DFT results

| Crystal | Space group | System | Theory | Result |
|---|---|---|---|---|
| Cu5Pt3 | R-3m | Ga-for-Pt substitution, 1 in 12 | r2SCAN+SOC | DOS near EF (about ±0.4 eV) 0.441 states/eV per atom |
| Fe3CoPd2Ni6 | Pm | - | PBEsol | DOS near EF (about ±0.4 eV) 0.821 states/eV per atom; spin polarization near the Fermi level -56.63 %; largest atomic spin magnetic moment 2.948 μB |
| RuV3Nb2 | Cmmm | - | r²SCAN | DOS near EF (about ±0.4 eV) 0.942 states/eV per atom; E_mix (ref. Nb5Ru and V5Ru, both Cmmm) 57.21 meV atom⁻¹ |
| AlCoCe3S7 | P6_3 | - | PBEsol | DOS near EF (about ±0.4 eV) 1.993 states/eV per atom; spin polarization near the Fermi level 67.78 %; largest atomic spin magnetic moment 1.433 μB |
| ruthenium monoboride (RuB) | P-6m2 | Cd-for-Ru substitution, 1 in 18 | r²SCAN | DOS near EF (about ±0.4 eV) 0.345 states/eV per atom |
| Al10Cu4Ru | I4/mmm | Cd-for-Al substitution (site 1 of 3), 1 in 20 | PBEsol | DOS near EF (about ±0.4 eV) 0.372 states/eV per atom |
| A15 PdV3 | - | Fe-for-Pd substitution, 12.5% Fe | PBEsol | DOS near EF (about ±0.4 eV) 1.262 states/eV per atom |
| Al9Cu2Pt4 | P-1 | neutral antisite Al on the Cu sublattice, 30-atom cell | r2SCAN+SOC | DOS near EF (about ±0.4 eV) 0.209 states/eV per atom |